DFT results

Compound; Case; Functional; Remark; Result
amorphous InGaZnO4; "Zn atom (neighbours O at 1.85, 1.93, 2.00 and 2.11 Å; nearest metal Ga at 2.74 Å; 2.32 Å from the defect) at interstitial H (charge +1; as a hydroxyl; nearest metals Zn at 2.3 Å, In at 2.5 Å, In at 2.6 Å, Ga at 2.8 Å and Zn at 3.0 Å)"; LAK on r2SCAN geometries; "such values missed their lab check; a learned potential made the glass; the sign means little, as η is near 1"; "nuclear quadrupole coupling constant C_Q of ⁶⁷Zn 32.1 MHz; electric-field-gradient (EFG) asymmetry η 0.96"
amorphous indium zinc oxide with an atomic In:Zn ratio of 1:3; "Zn atom (bonded to 4 O; 3.25 Å from the defect) at interstitial H (charge -1; as H on metal; nearest metals Zn at 1.7 Å, In at 1.9 Å, Zn at 2.6 Å, Zn at 2.8 Å and Zn at 3.2 Å)"; LAK on r2SCAN geometries; "such values missed their lab check; a learned potential made the glass; usually not the lowest form at this charge"; nuclear quadrupole coupling constant C_Q of ⁶⁷Zn -18.6 MHz